Simulation summary

Sr₃Si₂As₄ (C2/c, no. 15), neutral point defect V_As, site 8f at 0.24 0.43 0.25, As-rich; r2SCAN+rVV10; unrelaxed defect formation energy: 3.17 eV